DFT results

[RPA@r2SCAN] Al2GaPN2 (space group C2): mixing energy relative to Al2GaP3 and Al2GaN3 in the Immm structure = 321.0 meV per atom